DFT results

Cs2YbBrCl3 (No. 107); r2SCAN+rVV10; m_e* (DOS) 0.40 m_e; effective DOS N_c (T = 300 K) 6.3e+18 cm^-3; energy offset of the second conduction band from the first 0.34 eV; hole density-of-states effective mass 42 m_e; hole effective density of states (Nv) at 300 K 6.9e+21 cm^-3; valence-band separation E_v1 − E_v2 0.00 eV
Cs3H2I (No. 164); r2SCAN+rVV10; m_e* (DOS) 0.53 m_e; effective DOS N_c (T = 300 K) 9.6e+18 cm^-3; energy offset of the second conduction band from the first 1.42 eV; effective mass of a hole (m*_h) 1.8 m_e; hole density-of-states effective mass 3.8 m_e; hole effective density of states (Nv) at 300 K 1.8e+20 cm^-3
KCO (No. 139); r2SCAN; m_e* (DOS) 0.73 m_e; effective DOS N_c (T = 300 K) 1.6e+19 cm^-3; energy offset of the second conduction band from the first 1.92 eV; effective mass of a hole (m*_h) 2.8 m_e; hole density-of-states effective mass 11 m_e; hole effective density of states (Nv) at 300 K 9.5e+20 cm^-3
Ag2HfTeO6 (No. 225); r2SCAN; m_e* (DOS) 0.32 m_e; effective DOS N_c (T = 300 K) 4.6e+18 cm^-3; energy offset of the second conduction band from the first 1.82 eV; effective mass of a hole (m*_h) 3.4 m_e; hole density-of-states effective mass 6.9 m_e; hole effective density of states (Nv) at 300 K 4.6e+20 cm^-3
KHgNiCl6 (C2); r2SCAN+U+rVV10; m_e* (DOS) 4.0 m_e; effective DOS N_c (T = 300 K) 2e+20 cm^-3; energy separation to the next conduction band of the same spin 3.69 eV; energy separation to the opposite-spin conduction band minimum 3.06 eV; effective mass of a hole (m*_h) 5.0 m_e; hole density-of-states effective mass 3.4 m_e
Li2BaBr4 (No. 122); r2SCAN+rVV10; m_e* (DOS) 0.38 m_e; effective DOS N_c (T = 300 K) 5.8e+18 cm^-3; energy offset of the second conduction band from the first 0.48 eV; effective mass of a hole (m*_h) 3.6 m_e; hole density-of-states effective mass 3.8 m_e; hole effective density of states (Nv) at 300 K 1.8e+20 cm^-3
PaNbMoO6 (P-31c); r2SCAN+U; m_e* (DOS) 3.1 m_e; effective DOS N_c (T = 300 K) 1.4e+20 cm^-3; energy separation to the next conduction band of the same spin 0.14 eV; effective mass of a hole (m*_h) 2.2 m_e; hole density-of-states effective mass 2.9 m_e; hole effective density of states (Nv) at 300 K 1.2e+20 cm^-3
Tl2SnO3 (Pnma); r2SCAN; m_e* (DOS) 0.33 m_e; effective DOS N_c (T = 300 K) 4.8e+18 cm^-3; energy offset of the second conduction band from the first 0.12 eV; effective mass of a hole (m*_h) 0.74 m_e; hole density-of-states effective mass 2.6 m_e; hole effective density of states (Nv) at 300 K 1e+20 cm^-3
CaSn(PO4)2 (No. 12); r2SCAN; m_e* (DOS) 0.70 m_e; effective DOS N_c (T = 300 K) 1.5e+19 cm^-3; energy offset of the second conduction band from the first 2.72 eV; effective mass of a hole (m*_h) 2.4 m_e; hole density-of-states effective mass 4.4 m_e; hole effective density of states (Nv) at 300 K 2.3e+20 cm^-3
Ba2ZrSe2S2 (No. 139); r2SCAN+rVV10; m_e* (DOS) 0.96 m_e; effective DOS N_c (T = 300 K) 2.3e+19 cm^-3; energy offset of the second conduction band from the first 0.82 eV; effective mass of a hole (m*_h) 0.88 m_e; hole density-of-states effective mass 2.5 m_e; hole effective density of states (Nv) at 300 K 9.9e+19 cm^-3
LaAcS4 (Cm); r2SCAN+rVV10; m_e* (DOS) 1.2 m_e; effective DOS N_c (T = 300 K) 3.4e+19 cm^-3; energy offset of the second conduction band from the first 0.60 eV; effective mass of a hole (m*_h) 0.78 m_e; hole density-of-states effective mass 1.6 m_e; hole effective density of states (Nv) at 300 K 4.9e+19 cm^-3
Li2BeI4 (I-42m); r2SCAN+rVV10; m_e* (DOS) 0.56 m_e; effective DOS N_c (T = 300 K) 1e+19 cm^-3; energy offset of the second conduction band from the first 0.31 eV; effective mass of a hole (m*_h) 1.3 m_e; hole density-of-states effective mass 1.3 m_e; hole effective density of states (Nv) at 300 K 3.8e+19 cm^-3
CuMgZnF6 (P42nm); r2SCAN; m_e* (DOS) 27 m_e; effective DOS N_c (T = 300 K) 3.4e+21 cm^-3; energy separation to the next conduction band of the same spin 0.00 eV; hole density-of-states effective mass 42 m_e; hole effective density of states (Nv) at 300 K 6.8e+21 cm^-3; E(VB) − E(VB−1) in the spin channel of the valence-band maximum 0.00 eV
Cu6WSiS8 (No. 186); r2SCAN; m_e* (DOS) 12 m_e; effective DOS N_c (T = 300 K) 9.9e+20 cm^-3; energy offset of the second conduction band from the first 0.00 eV; effective mass of a hole (m*_h) 1.8 m_e; hole density-of-states effective mass 3.6 m_e; hole effective density of states (Nv) at 300 K 1.7e+20 cm^-3
Li2AgTiF8 (Cmmm); r2SCAN; m_e* (DOS) 16 m_e; effective DOS N_c (T = 300 K) 1.6e+21 cm^-3; energy separation to the next conduction band of the same spin 1.98 eV; effective mass of a hole (m*_h) 4.2 m_e; hole density-of-states effective mass 14 m_e; hole effective density of states (Nv) at 300 K 1.3e+21 cm^-3
CsNa2Pb2Br7 (No. 139); r2SCAN+rVV10; m_e* (DOS) 0.65 m_e; effective DOS N_c (T = 300 K) 1.3e+19 cm^-3; energy offset of the second conduction band from the first 0.00 eV; effective mass of a hole (m*_h) 0.32 m_e; hole density-of-states effective mass 0.81 m_e; hole effective density of states (Nv) at 300 K 1.8e+19 cm^-3
NaCo2InF8 (No. 65); r2SCAN+U; m_e* (DOS) 0.59 m_e; effective DOS N_c (T = 300 K) 1.1e+19 cm^-3; energy separation to the next conduction band of the same spin 0.68 eV; effective mass of a hole (m*_h) 37 m_e; hole density-of-states effective mass 19 m_e; hole effective density of states (Nv) at 300 K 2.1e+21 cm^-3
CsGdBeF6 (No. 11); r2SCAN; m_e* (DOS) 46 m_e; effective DOS N_c (T = 300 K) 7.9e+21 cm^-3; energy separation to the next conduction band of the same spin 0.00 eV; energy separation to the opposite-spin conduction band minimum 1.55 eV; effective mass of a hole (m*_h) 46 m_e; hole density-of-states effective mass 15 m_e
(HBr)(Br2) (No. 2); r2SCAN+rVV10; m_e* (DOS) 2.5 m_e; effective DOS N_c (T = 300 K) 9.9e+19 cm^-3; energy offset of the second conduction band from the first 0.01 eV; effective mass of a hole (m*_h) 1.6 m_e; hole density-of-states effective mass 5.1 m_e; hole effective density of states (Nv) at 300 K 2.9e+20 cm^-3
RhH2F6 (No. 15); r2SCAN+rVV10; m_e* (DOS) 13 m_e; effective DOS N_c (T = 300 K) 1.1e+21 cm^-3; energy separation to the next conduction band of the same spin 0.00 eV; energy separation to the opposite-spin conduction band minimum 1.45 eV; effective mass of a hole (m*_h) 26 m_e; hole density-of-states effective mass 15 m_e
KTa3O6(TeO3)2 (No. 57); r2SCAN; m_e* (DOS) 3.8 m_e; effective DOS N_c (T = 300 K) 1.9e+20 cm^-3; energy offset of the second conduction band from the first 0.00 eV; effective mass of a hole (m*_h) 5.9 m_e; hole density-of-states effective mass 6.9 m_e; hole effective density of states (Nv) at 300 K 4.5e+20 cm^-3
CsThS2F (No. 11); r2SCAN+rVV10; m_e* (DOS) 2.5 m_e; effective DOS N_c (T = 300 K) 1e+20 cm^-3; energy offset of the second conduction band from the first 0.21 eV; effective mass of a hole (m*_h) 3.4 m_e; hole density-of-states effective mass 7.3 m_e; hole effective density of states (Nv) at 300 K 5e+20 cm^-3
FrAl(NH2)4 (No. 85); r2SCAN+rVV10; m_e* (DOS) 0.37 m_e; effective DOS N_c (T = 300 K) 5.6e+18 cm^-3; energy offset of the second conduction band from the first 1.35 eV; effective mass of a hole (m*_h) 7.1 m_e; hole density-of-states effective mass 12 m_e; hole effective density of states (Nv) at 300 K 1e+21 cm^-3
K2Sm2PaSe6 (C2/m); r2SCAN+rVV10; m_e* (DOS) 1.5 m_e; effective DOS N_c (T = 300 K) 4.4e+19 cm^-3; energy separation to the next conduction band of the same spin 0.03 eV; energy separation to the opposite-spin conduction band minimum 0.09 eV; hole density-of-states effective mass 12 m_e; hole effective density of states (Nv) at 300 K 1.1e+21 cm^-3